Compound; Space group; Theory; Remark; Result
Cu2TlLiO4; P42/mmc; r²SCAN; -; ΔEf -0.9 eV atom⁻¹
Sm3O4I; Cmcm; PBE; 4f moments left out; net magnetic moment μ 0.0 Bohr magnetons per atom